Computed values

HfSe10Sn4 (space group P-3m1)
functional: rev-vdW-DF2
heat of formation: -0.54 eV atom⁻¹

Hg3SSe2 (space group P3m1)
functional: r²SCAN
remark: doubtful
heat of formation: -0.22 eV atom⁻¹

AgSbSe (space group Pnma)
functional: GGA-PBEsol
heat of formation: -0.04 eV atom⁻¹

TaAlGe (space group I4mm)
functional: r²SCAN
heat of formation: -0.09 eV atom⁻¹

Se8Sn3Ta (space group P-3m1)
functional: HSE06+D3(BJ)
remark: doubtful: it includes the strain energy of another functional's geometry
heat of formation: -0.51 eV atom⁻¹

Mo2Se8Sn (space group P-3m1)
functional: TPSS
remark: doubtful: it includes the strain energy of another functional's geometry
heat of formation: 0.04 eV atom⁻¹

Pd4Si5V (space group P3m1)
functional: MACE-MPA-0 (machine-learned potential)
heat of formation: -0.25 eV atom⁻¹

Rh2Ru3Sc6 (space group Immm)
functional: r²SCAN
heat of formation: -0.70 eV atom⁻¹

BaClS (space group C2/m)
functional: PET-MAD-S 1.6 (machine-learned potential)
heat of formation: -2.26 eV atom⁻¹

As3KZn4 (space group P4/mmm)
functional: HSE
heat of formation: -0.39 eV atom⁻¹

C14H10P2 (space group P21/c)
functional: PBEsol+D3
heat of formation: 0.15 eV atom⁻¹

BaMgO2 (space group P4/nmm)
functional: r²SCAN
heat of formation: -2.89 eV atom⁻¹